Computed values

compound	space group	theory	average of the 12 shortest interatomic distances from the Ca site [Å]
Ca2PbSnO6	C2/m	GGA-PBE	2.929